[BEEF-vdW on rev-vdW-DF2 geometries] unmodified ZrN (100) surface, ordered monolayer of the phosphonic acid C6H7O3P (R-PO(OH)2 → RPO3H* + ½ H2, R = phenyl), 3.18 molecules per nm², 1 per cell (remark: not checked against measurements): per-molecule reaction energy ΔE_r (from the uncoated surface and gaseous reactant, ΔE_r < 0 favorable) = -3.83 eV, φ (uncoated substrate) = 2.70 eV
[transition-state theory on PBEsol with r2SCAN+rVV10's prefactor] Hf_1 on Pt(111) (remark: the same calculation in r2SCAN+rVV10 missed its lab check on barriers): site-to-site jump frequency per path along the easiest direction at 25 °C = 4.9e+08 s⁻¹, site-to-site jump frequency per path along the easiest direction at 100 °C = 2.7e+09 s⁻¹, site-to-site jump frequency per path along the easiest direction at 250 °C = 1.9e+10 s⁻¹, site-to-site jump frequency per path along the easiest direction at 400 °C = 5.5e+10 s⁻¹
[transition-state theory with Eckart tunneling on ωB97M-V//ωB97X-D3(BJ)] the gas-phase abstraction Nb(CH3O)5 + O → Nb(CH3O)4(HCHO) + OH (remark: not checked against measurements; overstated, as the saddle lies below the reactants): common logarithm of the limiting high-pressure reaction probability per collision at 100 °C = -0.5, common logarithm of the limiting high-pressure reaction probability per collision at 200 °C = -1.1, common logarithm of the limiting high-pressure reaction probability per collision at 300 °C = -1.6, common logarithm of the limiting high-pressure reaction probability per collision at 400 °C = -1.8
[RPBE at r2SCAN's lattice] HfSiO4 (I41/amd), Ti on Hf's site next to interstitial H, charge 0, C1 symmetry, local vibrational mode: the 3rd highest of 3, a bend or wag of H across its bond to O, in a phonon gap (remark: its lab check passed, but had no case like this): harmonic wavenumber ν̃ = 737 cm^-1
[r2SCAN] amorphous oxide with a metal composition of In:Ga:Zn = 2:1:2, O atom (bonded to 2 In and 1 Ga; 3.66 Å from the defect) at an O vacancy holding one H (charge -1; as H on metal; the missing O was bonded to 2 In and 1 Ga; nearest metals Ga at 1.6 Å, In at 1.6 Å, In at 2.8 Å, Ga at 3.2 Å and Zn at 3.5 Å) (remark: not checked against measurements; a learned potential made the glass; it may ionize in a larger cell; metals trap two of the electrons, and in HSE06 such forms are almost never as stable as charge +1; without the cell's charged background, about 0.2 eV higher per unit of positive charge; with the core hole its sign may differ): initial-state O 1s binding energy relative to the average for oxygen in the defect-free film = 0.16 eV, O 1s BE shift (initial state only, same atom, defective minus pristine) = 0.18 eV
[LDA] TiO2:Y (rutile, 2 Y_Ti + 1 V_O in 8 f.u.), lowest arrangement found, (110) film clamped to the lattice of IrO2, space group P1 (remark: not checked against measurements; the rutile cell may be better seen as another phase, as it has trigonal-prismatic sites; the rutile cell is partly reconstructed; for one orientation of the dopants; the film keeps a shear from its dopants' order): in-plane strain imposed via the basal lattice parameter (positive = tensile) = -5.45 %, ε_in-plane imposed through lattice constant c (tensile strain positive) = 1.28 %
[r2SCAN ΔSCF on r2SCAN+rVV10 geometries] Ag(111) (clean surface), C atom (in C2H5; bonded to 3 H and C) of the adsorbed product of the step ZnEt2 → ZnEt* + Et*, coverage 0.87 per nm² (remark: its lab check passed, but had no case like this; the product may have lower forms): BE(C 1s) relative to the Fermi edge with single-line experimental calibration = 284.13 eV
[HSE06 ΔSCF on r2SCAN+rVV10 geometries] hydroxylated anatase TiO2(001), with 4.7 terminal OH per nm², surface Ti atom (bonded to 5 O, and to O of the adsorbate; 1.6 Å below the adsorbate-free surface's top heavy atom) beside the adsorbed product of the step O-Ti(NMe2)3* + O3 → O-Ti(NMe2)2(NMeCH2-OOOH)* (earlier: Ti(NMe2)4 binds at O-H and loses NMe2 as HNMe2), coverage 0.78 per nm² (remark: its lab check passed, but had no case like this; the real surface's full reconstruction is left out; its calibration, in a metal, may not carry over; the product may have lower forms; less sure, as electrons probably drifted into a level that the hole pulls down; less sure for a transition metal in a compound): Ti 2p3/2 core ionization energy (relative to the vacuum level of the surface with no adsorbate, calibrated using one experimental peak) = 463.76 eV
[r2SCAN molecular dynamics] a-HfO2 with each replaced O exchanged for 2 F, 7.5 per nm², starting from the bare surface, recoil ejection of HfF from the surface, kick along the outward normal to the group HfF as a whole, which has 6 Hf-F bonds to the surface and whose Hf lies 1.82 Å below the highest atom, 1.19 nm² cell at 0 K, one trajectory after a recoil of 8.571 eV, the departing fragment being the kicked atoms with any ligands that hung on them, less any that have broken away (remark: may be off, as the trajectory didn't conserve energy well; a learned potential made the glass): departing fragment's kinetic energy normal to the surface at 20.04 fs = 7.02 eV, departing fragment's kinetic energy normal to the surface at 41.04 fs = 4.17 eV, departing fragment's kinetic energy normal to the surface at 69.59 fs = 1.67 eV, departing fragment's kinetic energy normal to the surface at 119.34 fs = 0.85 eV, departing fragment's kinetic energy normal to the surface at 179.34 fs = 0.73 eV, departing fragment's kinetic energy normal to the surface at 248.34 fs = 0.35 eV
[ωB97M-V//ωB97X-D3(BJ)] gas-phase abstraction Cu(hfac)(cod) + OH → Cu(cyclo[CH2CH2CHCHCH2CHCHCH])(hfac) + H2O, cod: 1,5-cyclooctadiene, hfac: hexafluoroacetylacetonate (remark: this method missed its lab check on activation energies): activation enthalpy ΔH‡ at 298 K for the doublet pathway from isolated reactants = -54.9 kJ mol⁻¹
[ωB97X-D3(BJ)] the gas-phase ligand exchange Pt(CH3)2(cod) + TiCl4 → Pt(CH3)(cod)Cl + Ti(CH3)Cl3, cod: 1,5-cyclooctadiene: Δ‡S at 298 K and 1 bar (singlet PES, referenced to separated reactants) = -200.1 J/(mol K), change in zero-point energy on going from the free reactants to the singlet transition state = 5.8 kJ mol⁻¹
[r2SCAN] Ga_Al substitutional defect near the Al2O3/In0.5Ga0.5As(001) interface (cation-terminated In0.5Ga0.5As face), 3.3 Å into the amorphous Al2O3 from interface 2, the lower cation-terminated (001) face of In0.5Ga0.5As against Al2O3, at a site bonded to 5 O, Fermi level at the VBM of In0.5Ga0.5As, against α-Ga and fcc Al (remark: one site in one model; includes a wider rearrangement of the stack; not checked against measurements): E_f (q = 0) = 2.43 eV
[optB88-vdW on rev-vdW-DF2 geometries] unmodified iridium (111), ordered monolayer of the carboxylic acid C12H24O3 (R-COOH → RCOO* + ½ H2, R = 11-hydroxyundecyl), 5.24 molecules per nm², 1 per cell (remark: this kind of calculation missed its lab check; such changes were mostly too negative; noisy by about 0.05 eV): change in work function after coating (Δφ) = -1.90 eV
[RPBE on r2SCAN geometries] Bi substituting for Ru in amorphous Ru50Ta50, mean over sites (remark: not checked against measurements; a learned potential made the glass; only 2 sites gave a value): substitution energy with bulk Bi and bulk Ru as reference states = 2.10 eV
[r2SCAN ΔSCF on r2SCAN+rVV10 geometries] Al(111) (clean surface), surface Al atom (bonded to 6 Al, and to N of the adsorbate; 0.6 Å above the adsorbate-free surface's top heavy atom; one of 2 alike) beside intact adsorbed Ti(NMe2)4, coverage 0.91 per nm² (remark: its lab check passed, but had no case like this; partly dissociated, with a bond stretched by over 18%): BE(Al 2p3/2) relative to the Fermi edge with single-line experimental calibration = 72.92 eV, XPS chemical shift of Al 2p3/2 from the substrate component = 0.27 eV, Al 2p3/2 CLS in the initial-state approximation, relative to the substrate peak = 0.21 eV, final-state contribution to the Al 2p3/2 core-level shift relative to the substrate peak = 0.06 eV
[LAK ΔSCF on r2SCAN geometries] indium zinc oxide (amorphous, 1 In per 3 Zn), In atom (neighbours O at 2.09, 2.12, 2.22 and 2.31 Å; H at 1.75 Å; nearest metal In at 3.13 Å; 1.75 Å from the defect) at an O vacancy holding two H (charge +2; as one H on metal and a hydroxyl; the missing O was bonded to 3 In and 1 Zn; nearest metals Zn at 1.7 Å, In at 2.0 Å, In at 2.6 Å, In at 3.0 Å and In at 3.6 Å) (remark: not checked against measurements; a learned potential made the glass; without the cell's charged background, about 0.2 eV higher per unit of positive charge): core-electron binding energy shift ΔCEBE of In 3d from the In mean in the defect-free film = -0.01 eV
[harmonic transition-state theory on RPBE//rev-vdW-DF2] reaction Ni(tmeda)Cl* → Ni(tmeda)* + Cl* on Al-terminated Ni2Al3(10-11), tmeda: tetramethylethylenediamine: log10 of the forward rate coefficient in s⁻¹ at 200 °C = 11.0, log10 of the forward rate coefficient in s⁻¹ at 300 °C = 11.3, log10 of the forward rate coefficient in s⁻¹ at 400 °C = 11.5, lg(k_rev/s⁻¹) at 300 °C, site-normalised, unit coverages = 10.1
[HSE06 on r2SCAN geometries] cubic AlAs (F-43m, #216), in biaxial tension in (110), equal strains in the plane, free along its normal (remark: not checked against measurements): ideal biaxial strength estimated at the r2SCAN peak strain = 14.3 GPa
[r2SCAN on HSE06 geometries] ZrSiO4 (I41/amd), La on Zr's site, charge +1, spin 1, about C1 symmetry, nucleus: Zr with 8 O at 2.05 to 2.31 Å, 2.11 Å from the atom with the most spin (remark: the defect's images may have set the spin's place; the isotropic part is numerically unsure by about 3 MHz; the isotropic part lacks core polarization; in a test radical the isotropic part was over 25% off the all-electron value): ⁹¹Zr Fermi contact term A_iso = 4.48 MHz
[HSE06 (partly with r2SCAN force constants) + T-matrix and Boltzmann transport] rhombohedral GaInO4Zn (R3m, #160), Fe(In), ordered model, charge +2, 3 unpaired electrons, no free-carrier scattering, 1e20 defects/cm³ (remark: the same calculation in r2SCAN missed its lab check on dopants that give free carriers; the defect's scattering is probably a little low; leaves out scattering by the defect's spin or reorientation; the change in the bonds probably reaches beyond the atoms calculated; the real, disordered material conducts heat much less well): average phonon-defect scattering rate at 1 THz due to force-constant changes only = 0.54 ns⁻¹, average phonon-defect scattering rate at 1.5 THz due to force-constant changes only = 2.9 ns⁻¹, average phonon-defect scattering rate at 2 THz due to force-constant changes only = 9.3 ns⁻¹
[PBEsol on HSE06 geometries] monoclinic ZrO2 (P21/c), Fe on Zr's site, charge -2, spin 2, about C1 symmetry, nucleus: O with 2 Zr at 2.00 to 2.03 Å and 1 Fe at 2.15 Å, 2.15 Å from the atom with the most spin: ¹⁷O isotropic hyperfine coupling constant = -9.54 MHz, ¹⁷O anisotropic HFCC A_aniso (A∥ = A_iso + 2A_aniso) = -2.44 MHz, ¹⁷O NQCC = -0.54 MHz, net spin within the atom's Voronoi cell = 0.074 electrons
[r2SCAN molecular dynamics] (110)-oriented Si slab terminated with one H per top atom and then given 9.6 F-for-H substitutions per nm², recoil ejection of SiF from the surface, kick along the outward normal to the group SiF as a whole, which has 3 Si-Si bonds to the surface and whose Si lies 1.34 Å below the highest atom, 1.25 nm² cell at 0 K, one trajectory after a recoil of 8.71 eV: potential energy gain after 8.89 fs = 0.89 eV, potential energy gain after 18.4 fs = 2.46 eV, potential energy gain after 29.08 fs = 3.85 eV, potential energy gain after 42.29 fs = 5.00 eV, potential energy gain after 58.42 fs = 6.12 eV, potential energy gain after 80.29 fs = 6.93 eV
[HSE06 on r2SCAN geometries] gallium zinc oxide (amorphous, 5 Ga per 1 Zn), O atom (bonded to 2 Ga and 1 Zn; 2.98 Å from the defect) at an O vacancy holding two H (charge 0; as two H on metals; the missing O was bonded to 3 Ga; nearest metals Ga at 1.8 Å, Ga at 2.1 Å, Ga at 2.2 Å, Ga at 3.1 Å and Zn at 3.4 Å) (remark: such values missed their lab check; a learned potential made the glass; the sign means little, as η is near 1): ¹⁷O quadrupolar coupling constant C_Q = 5.21 MHz
[r2SCAN] indium zinc oxide (amorphous, 2 In per 1 Zn), Zn atom (bonded to 4 O; 3.91 Å from the defect) at an O vacancy holding one H (charge +1; as H on metal; the missing O was bonded to 3 In; nearest metals In at 2.0 Å, In at 2.3 Å, In at 3.4 Å, In at 3.6 Å and In at 3.8 Å) (remark: such values missed their lab check; a learned potential made the glass): C_Q(⁶⁷Zn) = 23.1 MHz, η_Q = 0.32
[r2SCAN] cubic O3Sc2, Zr(i), in the lowest form on its migration path (remark: not checked against measurements): lowest diagonal component of the elastic dipole tensor in its principal axes, for charge state +4 and a Fermi level at the valence band edge (positive if it swells the crystal) = 17.3 eV, intermediate principal double-force moment of the defect (elastic dipole, positive = expansive), charge +4, Fermi level at the top of the valence band = 18.5 eV, largest principal elastic dipole component, q = +4, Fermi level referenced to and set at the VBM (positive sign for lattice dilation) = 21.5 eV
[RPBE//rev-vdW-DF2] elementary reaction SiH3Cl* → SiH2Cl* + H* on the Si-terminated (111) surface of C54-phase TiSi2 at a preadsorbed I coverage of 5.9 nm⁻², 1.36 nm² cell (remark: the layer has a lower arrangement that the search missed; the saddle has no imaginary mode on a rigid slab; the surface itself rearranges; the layer rearranges into a higher form than its reference, and a lower one may exist; the reactant is unbound in this method, so this means little): intrinsic activation energy of the surface step, from the adsorbed reactant = 0.95 eV
[harmonic transition-state theory on rev-vdW-DF2] H abstraction from HCOOH* forming COOH* and H* on Ru(0001) functionalized with 2.5 acac per nm², 1.59 nm² cell, acac: acetylacetonate (remark: this method missed its lab check on clean surfaces' barriers; the saddle is mainly another motion than the bond's breaking): log10 of the forward rate coefficient in s⁻¹ at 200 °C = 11.5, log10 of the forward rate coefficient in s⁻¹ at 300 °C = 11.8, log10 of the forward rate coefficient in s⁻¹ at 400 °C = 12.0, lg(k_rev/s⁻¹) at 300 °C, site-normalised, unit coverages = 3.5
[RPBE//rev-vdW-DF2] cleavage of Si3H8* into SiH3SiHSiH3* + H* on a TaSi2(10-12) slab terminated by Si and pre-covered by 7.9 CH3O per nm², 1.53 nm² cell (remark: the layer has a lower arrangement that the search missed; the surface itself rearranges; counts from the reactant's rearranged layer; the top may be too high, as its layer is in a higher form than the reactant's; the search may have missed a lower arrangement of the layer; may include a further rebuilding of the surface; getting through the layer probably has a higher barrier; only an estimate, as no saddle converged; further bonds break past the saddle): apparent activation energy relative to the gas-phase reactant = 2.90 eV
[PBEsol on r2SCAN+rVV10 geometries] slab model of the tetragonal HfO2 (101) surface (P42/nmc, free-standing, 6 cation layers), indexed on a 3.6 × 3.6 × 5.2 Å cell, with 2 H2O taken up on each face, doped with 2 Al for Hf and 1 O vacancy per 45 Å² cell, dopants in the second cation layer at the face with the lower vacuum level before doping (remark: not checked against measurements; includes the doped film's leaving its phase; sensitive to the arrangement of H): change in vacuum level difference upon doping (initially higher-E_vac face minus initially lower-E_vac face) = 2.33 eV
[LDA on r2SCAN+rVV10 geometries] a shorted capacitor of polar (Pca21) Hf0.5Zr0.5O2 (111) between Ru(0001) electrodes, 6 cation planes thick, ordered alloy, hcp Ru strained to fit the film, abrupt single-domain model, polarization counted from cubic fluorite, with Mo in place of the metal of the electrode's first plane at its top interface, polarized away from the top interface (remark: not checked against measurements): ΔΦ_B,n,top relative to the unmodified interface = -0.57 eV
[RPBE] hexagonal NbSi2 (P6222, #180), C40 structure, in tension along [10-10], other stresses relaxed: true tensile stress at 15% strain = 23.5 GPa, true tensile stress at 17.5% strain = 23.2 GPa, true tensile stress at 20% strain = 21.1 GPa
[HSE06 on r2SCAN geometries] indium gallium oxide (amorphous, 2 In per 1 Ga), O atom (bonded to 1 In and 2 Ga at 1.84 to 2.17 Å), defect-free, quenched sample 7 (remark: such values missed their lab check; a learned potential made the glass): ¹⁷O quadrupolar coupling constant C_Q = 4.70 MHz